DFT results

According to DFT (r2SCAN), IrO2 in P42/mnm (rutile-type structure, in tension along [100], other stresses relaxed) (remark: run without spin, though a magnetic state lies lower at the highest stress) has a strain energy (at 1% tensile strain) of 0.4 meV/atom, a strain energy (at 2.5% tensile strain) of 2.2 meV/atom, a strain energy (at 5% tensile strain) of 9.2 meV/atom, a strain energy (at 7.5% tensile strain) of 21.5 meV/atom, a strain energy (at 10% tensile strain) of 39.7 meV/atom and a strain energy (at 12.5% tensile strain) of 64.4 meV/atom.
According to DFT (r2SCAN), tantalum (Ta) in Im-3m (in shear on (001) along [100], other stresses relaxed) has a strain energy (at 21% shear strain) of 163.3 meV/atom, a strain energy (at 21.9% shear strain) of 178.3 meV/atom and a strain energy (at 22.3% shear strain) of 186.1 meV/atom.